Calculated properties

Compound; System; Functional; Remark; log10 of the equilibrium site occupancy (fraction of sites) by the intact molecule at 400 °C, neglecting reactions
amorphous Si3N4 with 4.3×10¹⁴ cm⁻² NH2 and 4.3×10¹⁴ cm⁻² NH; "MoO2Cl2 adsorbed on a full inhibitor layer of benzotriazole (bound by benzotriazole + NH2* → C6H4N3* + NH3; 3.4 per nm²), less one molecule per cell,, surface cell area 1.16 nm², p = 10 Pa"; transition-state theory on r2SCAN+rVV10; "not checked against measurements; one patch of a glass that a learned potential made; the slab has a lower form; with estimated vibrations"; -5.2